Compound & Symmetry & Method & Unit-cell edge length a [Å] & Lattice constant c [Å] \\
\hline
Au15AgIn4 & P4/mmm & r2SCAN meta-GGA & 4.193 & 20.71 \\